DFT results

We ran PBEsol on orthorhombic Sn2GeSi in Pmm2 and found that its electronic density of states near the Fermi level (within about 0.2 eV) is 0.070 states/eV per atom, its modulus of rigidity (Hill average) is 31.39 GPa, its VRH Young's modulus is 79.27 GPa, its Poisson's ratio (Hill) is 0.263, its H_V (empirical estimate) is 4.740 GPa and its longitudinal sound speed in the polycrystalline material is 4.384 km s⁻¹.

When tetragonal Ti2Ir in I4/mcm is calculated with LDA, the electronic density of states near the Fermi level (within about 0.2 eV) is 1.308 states/eV per atom.

When monoclinic CuTe2S in Cm is calculated with r2SCAN+SOC, the electronic density of states near the Fermi level (within about 0.2 eV) is 0.257 states/eV per atom and the average v_F is 6.958 10⁵ m/s.

We ran HSE06 on tetragonal NbCoGa2 in P4/mmm and found that its electronic density of states near the Fermi level (within about 0.2 eV) is 0.303 states/eV per atom, its near-E_F spin polarization is -35.27 % and its maximum atom-resolved spin moment is 1.339 μB.